Calculated properties

La-Ir compound LaIr<sub>3</sub> (R-3m, No. 166), +1% [1-100] uniaxial strain | MACE-MPA-0 (machine-learned potential) (remark: doubtful: the cells may differ in a second way, such as a distortion that only some of them made, so their differences needn't come from the stated change) | strain energy E<sub>s</sub>: -2.086 meV per atom | uniaxial stress (tension positive): 0.461 GPa
Zn2InAl3O8 (Cm), -1% uniaxial strain along [100] | PBEsol+D3(BJ) | strain energy E<sub>s</sub>: 0.835 meV per atom | uniaxial stress (tension positive): -2.580 GPa
copper indium aluminum oxide (Cu<sub>3</sub>In<sub>2</sub>AlO<sub>6</sub>) (C2/m, No. 12), +4.5% [001] uniaxial strain | DFT (PBE) | strain energy E<sub>s</sub>: 7.606 meV per atom | uniaxial stress (tension positive): 4.494 GPa
tungsten molybdenum sulfide (W<sub>3</sub>MoS<sub>8</sub>) (P-6m2, No. 187), under biaxial strain of -4.5% in the (0001) plane, other dimensions fixed | PET-MAD-S 1.6+D3(BJ) (machine-learned potential) | strain energy E<sub>s</sub>: 74.19 meV per atom | avg. in-plane stress (+ = tension): -15.58 GPa